titanium aluminum chloride (TiAlCl6) (R-3, #148)
functional: MACE-MPA-0 (machine-learned potential)
Voigt–Reuss–Hill shear modulus: 25.25 GPa
modulus of elasticity (Hill average): 58.93 GPa
elastic stiffness c11: 53.88 GPa
elastic stiffness c12: 3.67 GPa
elastic stiffness c13: 21.34 GPa
elastic stiffness c33: 78.83 GPa

Ru7Rh2Pt intermetallic (P-6m2, #187)
functional: PET-OMAD-S (machine-learned potential)
Voigt–Reuss–Hill shear modulus: 159.9 GPa
modulus of elasticity (Hill average): 409.5 GPa
elastic stiffness c11: 549.2 GPa
elastic stiffness c12: 182.0 GPa
elastic stiffness c13: 194.9 GPa
elastic stiffness c33: 555.5 GPa

MgCu3Zn2 (P63/mmc)
functional: PET-OMat-S (machine-learned potential)
Voigt–Reuss–Hill shear modulus: 35.52 GPa
modulus of elasticity (Hill average): 93.91 GPa
elastic stiffness c11: 162.3 GPa
elastic stiffness c12: 82.77 GPa
elastic stiffness c13: 53.31 GPa
elastic stiffness c33: 112.1 GPa

potassium palladium telluride (K2PdTe2) (Cmc2_1, #36)
functional: HSE06
Voigt–Reuss–Hill shear modulus: 7.77 GPa
modulus of elasticity (Hill average): 20.94 GPa
VRH Poisson's ratio: 0.348
longitudinal wave speed c_L in a polycrystal: 2.782 km s⁻¹
polycrystalline transverse sound velocity: 1.345 km s⁻¹
Debye temperature from elastic constants: 138.9 K

potassium thallium chloride (K2TlCl3) (Immm, #71)
functional: PBEsol
Voigt–Reuss–Hill shear modulus: 9.17 GPa
modulus of elasticity (Hill average): 23.87 GPa
VRH Poisson's ratio: 0.301
longitudinal wave speed c_L in a polycrystal: 3.040 km s⁻¹
polycrystalline transverse sound velocity: 1.622 km s⁻¹
Debye temperature from elastic constants: 172.0 K

KYSiSe4 (P21)
functional: MACE-MPA-0 (machine-learned potential)
Voigt–Reuss–Hill shear modulus: 12.30 GPa
modulus of elasticity (Hill average): 31.15 GPa
highest zone-center phonon frequency of the computed cell: 428.4 1/cm
VRH Poisson's ratio: 0.266
longitudinal wave speed c_L in a polycrystal: 3.173 km s⁻¹
polycrystalline transverse sound velocity: 1.791 km s⁻¹

Co5Si3 (Cmmm)
functional: PBEsol
Voigt–Reuss–Hill shear modulus: 141.6 GPa
modulus of elasticity (Hill average): 358.6 GPa
highest zone-center phonon frequency of the computed cell: 473.9 1/cm
VRH Poisson's ratio: 0.267
longitudinal wave speed c_L in a polycrystal: 7.615 km s⁻¹
polycrystalline transverse sound velocity: 4.295 km s⁻¹

PtNi3La2Si2Ge2 (I2_12_12_1, #24)
functional: SevenNet-0 (machine-learned potential)
Voigt–Reuss–Hill shear modulus: 31.56 GPa
modulus of elasticity (Hill average): 86.97 GPa
highest zone-center phonon frequency of the computed cell: 307.4 1/cm
mixing enthalpy with respect to P-4m2 La2Ni3PtGe4 and P-4m2 La2Ni3PtSi4: -0.321 meV/atom
VRH Poisson's ratio: 0.378
longitudinal wave speed c_L in a polycrystal: 4.442 km s⁻¹

Sc6Sb3AsSe2 (C2/m, #12)
functional: PET-OMat-S (machine-learned potential)
Voigt–Reuss–Hill shear modulus: 40.42 GPa
modulus of elasticity (Hill average): 102.3 GPa
VRH Poisson's ratio: 0.266
longitudinal wave speed c_L in a polycrystal: 4.923 km s⁻¹
polycrystalline transverse sound velocity: 2.782 km s⁻¹
Debye temperature from elastic constants: 323.9 K

Pt3AgO6 (Cmmm)
functional: MACE-MPA-0 (machine-learned potential)
Voigt–Reuss–Hill shear modulus: 56.16 GPa
modulus of elasticity (Hill average): 151.3 GPa
VRH Poisson's ratio: 0.347
longitudinal wave speed c_L in a polycrystal: 4.709 km s⁻¹
polycrystalline transverse sound velocity: 2.276 km s⁻¹
Debye temperature from elastic constants: 331.9 K

Al4GaN3As2 (P1)
functional: PET-OMat-S+D3(BJ) (machine-learned potential)
Voigt–Reuss–Hill shear modulus: 71.72 GPa
modulus of elasticity (Hill average): 180.1 GPa
highest zone-center phonon frequency of the computed cell: 633.3 1/cm
mixing enthalpy with respect to C2 Ga5N3As2 and C2 Al5N3As2: 17.68 meV/atom
VRH Poisson's ratio: 0.256
hardness (Vickers, empirical estimate): 10.83 GPa

Nb2TeS2 (Cm, #8)
functional: MACE-MPA-0 (machine-learned potential)
remark: doubtful: it relaxed to a cell whose proportions differ from the given one's by over 8%
Voigt–Reuss–Hill shear modulus: 15.98 GPa
modulus of elasticity (Hill average): 40.06 GPa
highest zone-center phonon frequency of the computed cell: 341.7 1/cm
mixing enthalpy with respect to C2/m Nb2Te3 and C2/m Nb2S3: 46.89 meV/atom
VRH Poisson's ratio: 0.254
longitudinal wave speed c_L in a polycrystal: 3.001 km s⁻¹

HgZn3SSeTe2 (Fmm2, #42)
functional: PET-OMat-S (machine-learned potential)
Voigt–Reuss–Hill shear modulus: 21.91 GPa
modulus of elasticity (Hill average): 56.80 GPa
highest zone-center phonon frequency of the computed cell: 272.4 1/cm
mixing enthalpy with respect to P-4m2 Zn4SSeTe2 and P-4m2 Hg4SSeTe2: 7.044 meV/atom
VRH Poisson's ratio: 0.296
longitudinal wave speed c_L in a polycrystal: 3.606 km s⁻¹

Ti2Au2AlGa3 intermetallic (Fmmm, #69)
functional: PET-MAD-S 1.6 (machine-learned potential)
Voigt–Reuss–Hill shear modulus: 48.43 GPa
modulus of elasticity (Hill average): 126.2 GPa
highest zone-center phonon frequency of the computed cell: 326.2 1/cm
mixing enthalpy with respect to P4/mmm TiAuAl2 and P4/mmm TiAuGa2: 1.009 meV/atom
VRH Poisson's ratio: 0.303
longitudinal wave speed c_L in a polycrystal: 4.235 km s⁻¹

Sr2SCl2 (C2/m, #12)
functional: PET-OMat-S+D3(BJ) (machine-learned potential)
Voigt–Reuss–Hill shear modulus: 13.24 GPa
modulus of elasticity (Hill average): 33.52 GPa
VRH Poisson's ratio: 0.266

Y3Rh2NiIn3 (P-62m)
functional: PET-OMat-S (machine-learned potential)
Voigt–Reuss–Hill shear modulus: 28.06 GPa
modulus of elasticity (Hill average): 76.00 GPa
elastic stiffness c11: 122.3 GPa
elastic stiffness c12: 70.61 GPa
elastic stiffness c13: 76.95 GPa
elastic stiffness c33: 94.59 GPa

Pt3Ti2NiAl9 intermetallic (R3, #146)
functional: SevenNet-l3i5 (machine-learned potential)
Voigt–Reuss–Hill shear modulus: 30.82 GPa
modulus of elasticity (Hill average): 84.17 GPa
highest zone-center phonon frequency of the computed cell: 359.6 1/cm
mixing enthalpy with respect to P3m1 PtNiAl3 and P3m1 PtTiAl3: 25.74 meV/atom
VRH Poisson's ratio: 0.365
longitudinal wave speed c_L in a polycrystal: 4.695 km s⁻¹

KSrBi (P63/mmc)
functional: PBEsol
Voigt–Reuss–Hill shear modulus: 15.52 GPa
modulus of elasticity (Hill average): 38.28 GPa
elastic stiffness c11: 46.24 GPa
elastic stiffness c12: 19.88 GPa
elastic stiffness c13: 11.70 GPa
elastic stiffness c33: 38.90 GPa

Ba2SiTe4 (P2_1/m, #11)
functional: HSE06
Voigt–Reuss–Hill shear modulus: 9.62 GPa
modulus of elasticity (Hill average): 25.17 GPa
VRH Poisson's ratio: 0.308
longitudinal wave speed c_L in a polycrystal: 2.616 km s⁻¹
polycrystalline transverse sound velocity: 1.377 km s⁻¹
Debye temperature from elastic constants: 136.3 K

YGaGe (P3m1)
functional: SevenNet-l3i5 (machine-learned potential)
Voigt–Reuss–Hill shear modulus: 24.99 GPa
modulus of elasticity (Hill average): 67.29 GPa
elastic stiffness c11: 122.8 GPa
elastic stiffness c12: 67.32 GPa
elastic stiffness c13: 49.84 GPa
elastic stiffness c33: 91.43 GPa

Y3Pd2Al7 intermetallic (R-3m, #166)
functional: PET-MAD-S 1.6 (machine-learned potential)
Voigt–Reuss–Hill shear modulus: 61.38 GPa
modulus of elasticity (Hill average): 148.8 GPa
elastic stiffness c11: 160.1 GPa
elastic stiffness c12: 36.34 GPa
elastic stiffness c13: 51.84 GPa
elastic stiffness c33: 176.6 GPa

Cs2OsO2F4 (C2/m)
functional: SevenNet-0 (machine-learned potential)
Voigt–Reuss–Hill shear modulus: 6.23 GPa
modulus of elasticity (Hill average): 16.72 GPa
VRH Poisson's ratio: 0.341
longitudinal wave speed c_L in a polycrystal: 2.221 km s⁻¹
polycrystalline transverse sound velocity: 1.090 km s⁻¹
Debye temperature from elastic constants: 134.6 K

hafnium vanadium nitride (Hf2VN3) (P-3m1, #164)
functional: SevenNet-l3i5 (machine-learned potential)
Voigt–Reuss–Hill shear modulus: 80.87 GPa
modulus of elasticity (Hill average): 217.3 GPa
elastic stiffness c11: 346.3 GPa
elastic stiffness c12: 189.9 GPa
elastic stiffness c13: 176.2 GPa
elastic stiffness c33: 307.2 GPa

Pb5Se4Te (Immm)
functional: PBEsol
Voigt–Reuss–Hill shear modulus: 28.99 GPa
modulus of elasticity (Hill average): 73.28 GPa
VRH Poisson's ratio: 0.264
longitudinal wave speed c_L in a polycrystal: 3.285 km s⁻¹
polycrystalline transverse sound velocity: 1.861 km s⁻¹
Debye temperature from elastic constants: 199.7 K

gadolinium bismuth oxide (GdBiO3) (Cm, #8)
functional: MACE-MPA-0 (machine-learned potential)
Voigt–Reuss–Hill shear modulus: 27.08 GPa
modulus of elasticity (Hill average): 70.85 GPa
VRH Poisson's ratio: 0.308
longitudinal wave speed c_L in a polycrystal: 3.564 km s⁻¹
polycrystalline transverse sound velocity: 1.877 km s⁻¹
Debye temperature from elastic constants: 238.9 K

Rh3InGaS2 (R-3m)
functional: PET-OMat-S (machine-learned potential)
Voigt–Reuss–Hill shear modulus: 59.00 GPa
modulus of elasticity (Hill average): 150.3 GPa
elastic stiffness c11: 211.8 GPa
elastic stiffness c12: 64.91 GPa
elastic stiffness c13: 63.25 GPa
elastic stiffness c33: 191.7 GPa

PtAg2Cu3 (R3m)
functional: PET-OMat-S (machine-learned potential)
Voigt–Reuss–Hill shear modulus: 44.41 GPa
modulus of elasticity (Hill average): 119.9 GPa
elastic stiffness c11: 211.8 GPa
elastic stiffness c12: 110.3 GPa
elastic stiffness c13: 88.04 GPa
elastic stiffness c33: 204.8 GPa

strontium indium arsenide (Sr3In2As4) (C2/m, #12)
functional: PBEsol
Voigt–Reuss–Hill shear modulus: 16.13 GPa
modulus of elasticity (Hill average): 39.39 GPa
VRH Poisson's ratio: 0.221
longitudinal wave speed c_L in a polycrystal: 3.009 km s⁻¹
polycrystalline transverse sound velocity: 1.801 km s⁻¹
Debye temperature from elastic constants: 192.3 K

CdCuAgSiTe4 (I-4, #82)
functional: PBEsol
Voigt–Reuss–Hill shear modulus: 18.84 GPa
modulus of elasticity (Hill average): 50.46 GPa
elastic stiffness c11: 69.58 GPa
elastic stiffness c12: 44.66 GPa

FeCoNi intermetallic (P4/mmm, #123)
functional: MEAM (force field)
Voigt–Reuss–Hill shear modulus: 73.68 GPa
modulus of elasticity (Hill average): 196.5 GPa
elastic stiffness c11: 355.1 GPa
elastic stiffness c12: 85.64 GPa
elastic stiffness c13: 148.0 GPa
elastic stiffness c33: 294.6 GPa
lab value: FeCoNi (Fm-3m): shear modulus = 60 GPa (polycrystal), Young's modulus = 162 GPa (polycrystal)

La4SiP2Se (P-1, #2)
functional: PET-MAD-S 1.6 (machine-learned potential)
Voigt–Reuss–Hill shear modulus: 36.97 GPa
modulus of elasticity (Hill average): 93.09 GPa
highest zone-center phonon frequency of the computed cell: 254.8 1/cm
VRH Poisson's ratio: 0.259
longitudinal wave speed c_L in a polycrystal: 4.640 km s⁻¹
polycrystalline transverse sound velocity: 2.647 km s⁻¹

platinum boride (Pt2B) (Pnnm, #58)
functional: PET-OMat-S (machine-learned potential)
Voigt–Reuss–Hill shear modulus: 51.77 GPa
modulus of elasticity (Hill average): 144.3 GPa
VRH Poisson's ratio: 0.394
longitudinal wave speed c_L in a polycrystal: 4.205 km s⁻¹
polycrystalline transverse sound velocity: 1.762 km s⁻¹
Debye temperature from elastic constants: 250.4 K